Simulation summary

[r2SCAN+D3(BJ)-ATM] CaC2-type BaO2, ε = +1.5% along [001], all other strain components zero: calculated band-gap energy = 2.8 eV
[HSE] LaTeI [P4/nmm]: calculated band-gap energy = 1.2 eV
[DD-r2SCANH] Ti3Si4C7 [R3m, #160], (10-10) plane strained biaxially by -1%: calculated band-gap energy = 1.5 eV
[DD-r2SCANH+SOC] Hf2SnO6 [P-31m, #162]: calculated band-gap energy = 5.2 eV
[TASK] WMo2S5Te [P3m1], +1% biaxial strain in the (0001) plane: calculated band-gap energy = 0.0 eV
[HSE] ordered Ga1.5Al0.5NP [Cmm2, #35]: calculated band-gap energy = 0.4 eV
[HSEsol] Heusler FeCo2Ge [Fm-3m, #225]: calculated band-gap energy = 0.0 eV
[r2SCAN+D3(BJ)] ordered Hf1.5Zr0.5N [Amm2, #38], with the lattice vectors of ZrTi3N2: calculated band-gap energy = 0.0 eV
[HSE] BSe [P6_3mc, #186]: calculated band-gap energy = 0.0 eV
[GGA-PBEsol] Cs2SnCl2I2 [I4/mmm, #139], (100) plane strained biaxially by +1.6%: calculated band-gap energy = 1.3 eV [experimental value: unstrained Cs2SnCl2I2 (I4/mmm): optical gap 2.62 eV (powder, diffuse reflectance)]
[LDA] ScRh3C [Pm-3m, #221]: calculated band-gap energy = 0.0 eV
[M06-SX] Sr2Bi2O7 [Imma, #74], ε = -2.4% along [001], all other strain components zero: calculated band-gap energy = 2.4 eV